DFT results

Formula & Symmetry & Case & Theory & Remark & Substitution energy [eV] \\
\hline
HfSnO$_4$ & P$\bar{4}$2$_1$m & $\mathrm{Ge_{Hf}}$ center, 1-in-4 replacement & PBEsol & doubtful & 5.56 \\
Ti$_2$Pt$_2$AlP & R3m & $\mathrm{Au_{Pt}}$ center (next to 1 Al, 3 P and 4 Ti), 1-in-8 replacement & PBE & - & 2.26 \\
MoRh & R$\bar{3}$m & $\mathrm{Pt_{Rh}}$ center, in-plane biaxial strain of -1%, (0001) orientation (pseudocubic {111}), 1-in-16 substitution & r²SCAN+rVV10 & - & -0.28 \\
WMoSe3Te & P3m1 & P substituting for Te, 1 in 4 & PBE+D3(BJ) & - & 0.40 \\
orthorhombic perovskite barium titanium oxide & - & $\mathrm{Fe_{Ti}}$ center, +0.5% biaxial strain in the (001) plane, 1/6 doping & PBE & - & 6.34 \\
LaNiBN & P4/nmm & Fe substituting for Ni, 1 in 8 & PBE & - & 0.16 \\
W$_3$S$_5$Se & Cm & $\mathrm{Ta_{W}}$ center (next to 5 S and 1 Se), 1-in-9 replacement & r2SCAN & doubtful: it includes the strain energy of another functional's geometry & -0.87 \\
SnSSe & P3m1 & N substituting for S (site 1 of 2), 1 in 8 & PBE+D3(BJ) & - & 2.99 \\
In$_2$AlAs$_3$ & I$\bar{4}$m2 & $\mathrm{P_{As}}$ center (next to 2 Al and 2 In), 1-in-15 replacement & MACE-MPA-0 (machine-learned potential) & - & -0.14 \\
InGa$_3$PAs$_3$ & Pm & $\mathrm{Te_{As}}$ center (next to 2 Ga and 2 In), 1-in-12 replacement & PBEsol & doubtful & 0.82 \\
CuPt-ordered Ga2AsSb & R3m & Al substituting for Ga (next to 3 As and 1 Sb), 1 in 14 & r2SCAN & - & -0.25 \\
4H-SiC & P63mc & B substituting for C (site 1 of 2), under -1.6% of biaxial strain in the (0001) plane, 1 in 16 & PBEsol & doubtful & 2.18 \\